Simulation summary

r²SCAN predicts that the 24 In atoms in a-InGaZnO4 at a low density of 5.24 g/cm³ (defect-free, quenched sample 8) (remark: not checked against measurements; a learned potential made the glass) has a mean initial-state 1s binding energy of the 15 In atoms bound to 5 O minus that of all In atoms of -0.04 eV and a mean initial-state 1s binding energy of the 7 In atoms bound to 6 O minus that of all In atoms of 0.06 eV.